DFT results

[r²SCAN] Pb3Si5 (space group Pmm2), +2% biaxial strain in the (001) plane, other dimensions held: average distance from each atom to its closest neighbor = 2.537 Å, shortest Si–neighbor distance in the first coordination shell = 2.434 Å, longest Si–neighbour distance in the first coordination sphere = 2.701 Å
[PET-OMAD-S (machine-learned potential)] In3GaSb4 (space group R3m): C44 = 18.57 GPa, Poisson's ratio (Hill) = 0.286, empirically estimated Vickers hardness = 3.174 GPa, longitudinal wave speed c_L in a polycrystal = 3.523 km/s, transverse acoustic velocity v_T in polycrystalline form = 1.928 km/s, elastic-constant Debye temperature T_D = 199.4 K
[MACE-MPA-0+D3(BJ) (machine-learned potential)] KScTi2O6 (space group Amm2): E_form = -3.1 eV/atom
[PET-OMat-S (machine-learned potential)] LiCd (space group Pm-3m): average volume per atom = 18 A^3/atom
[GGA-PBE] Hf3SiO8 (space group P2/m), at 3 GPa: direction-averaged hole mass m_h (harmonic mean) = 2.056 mₑ
[LDA] SnGe7 (space group P-43m), on the lattice of SnSi7: VRH shear modulus G = 53.53 GPa, Young's modulus (Voigt–Reuss–Hill average) = 137.1 GPa, C11 = 155.1 GPa, C12 = 78.59 GPa, C44 = 67.07 GPa, Poisson's ratio (Hill) = 0.281
[PBEsol+SOC] Mo2S3Se, nanosheet (remark: doubtful): ionization potential = 5.5 eV
[GGA-PBEsol] KYIrO4 (space group I4mm): ρ = 7.034 g cm⁻³, average distance from each atom to its closest neighbor = 2.068 Å, unit cell dimension a = 3.866 Å, unit-cell parameter c = 12.14 Å, average distance from the Y site to its first coordination shell = 2.110 Å
[r²SCAN] YLaAl2O6 (space group P21/c): theoretical electronic band gap = 4.0 eV
[r2SCAN+rVV10] 3R-BN: C33 = 37.90 GPa, C44 = 6.72 GPa, Poisson's ratio (Hill) = 0.217 [expt.: BN (cubic, F-43m): Poisson's ratio = 0.12]
[GGA-PBEsol] LiPbAlBi2 (space group Pmmm): mean density of states in a window of roughly ±0.2 eV centred on E_F = 0.518 states/eV per atom
[GGA-PBE] H4NiO2Cl2 (space group C2/m): average volume per atom = 13 A^3/atom
[GGA-PBEsol] CdPbSeTe (space group P3m1): theoretical min. direct gap = 1.286 eV
[GGA-PBE] Ti2W2CN (space group I-4m2) (remark: doubtful: it includes the strain energy of another functional's geometry): E_form = -0.5 eV/atom
[GGA-PBEsol] Li2TaSbO6 (space group R-3): C13 = 109.7 GPa, C33 = 287.9 GPa, C44 = 123.6 GPa, Poisson's ratio (Hill) = 0.225, longitudinal wave speed c_L in a polycrystal = 6.733 km/s, transverse acoustic velocity v_T in polycrystalline form = 4.009 km/s
[GGA-PBEsol] Mg3CTe (space group Pm-3m), +1.2% biaxial strain in the (001) plane (remark: without LO-TO splitting): maximum zone-center phonon frequency (no LO-TO splitting) = 543 cm⁻¹